DFT results

When NbMo2TiC4 (Pmm2, orthorhombic) is calculated with r2SCAN, the formation energy per atom is -0.43 eV atom⁻¹. We ran PBEsol on ordered Si0.5Ge0.5O2 (P1, triclinic) (+0.5% isotropic strain within the (100) plane) (remark: without LO-TO splitting) and found that its maximum zone-center phonon frequency (no LO-TO splitting) is 1086 cm-1. When IrNaSe2 (R3m, rhombohedral) is calculated with r2SCAN, the formation energy per atom is -0.72 eV atom⁻¹. When Zr4LiCu (Cmmm) is calculated with MACE-MPA-0 (machine-learned potential), the lowest optical phonon frequency at Γ (imaginary shown as negative) is 88.63 cm-1.